Compound; System; Theory; Remark; E_int at R = 1 Å [eV]; E_int at R = 1.1 Å [eV]
Ta + Pb system (two neutral atoms in free space); lowest potential curve found, separated-atom asymptote set to zero; scalar-relativistic PBE0; not checked against measurements; 342.7; 220.0